Within r2SCAN+U, LaCuFeO4(O2) (P1) is found to have an electron DOS effective mass of 19 m₀, a conduction band effective density of states Nc at 300 K of 2.1e+21 cm⁻³, an energy separation to the next conduction band of the same spin of 0.17 eV, a hole effective mass of 6.7 m₀, a hole density-of-states effective mass of 13 m₀ and an effective DOS Nv (T = 300 K) of 1.2e+21 cm⁻³.